First-principles data

Formula  Symmetry  Functional  Nearest neighbours (Co–Ge) [Å]  Nearest neighbours (Ho–Ge) [Å]
HoCoGe2  Cmcm  r2SCAN meta-GGA  2.23  3.07